{"compound": "As2 Au1 Be2 Na1", "space_group": "P-3m1, no. 164", "method": "HSEsol", "magnetization M [μB/atom]": 0.00}
{"compound": "Pt1 Sr1", "space_group": "Fd-3m, no. 227", "method": "DFT (r2SCAN)", "magnetization M [μB/atom]": 0.00}
{"compound": "Br6 Cs2 Tc1", "space_group": "Fm-3m, no. 225", "method": "DFT (r2SCAN)", "magnetization M [μB/atom]": 0.00}
{"compound": "LiNiF3", "space_group": "R-3", "method": "r2SCAN+U", "remark": "the magnetic order is undecided", "magnetization M [μB/atom]": 0.40}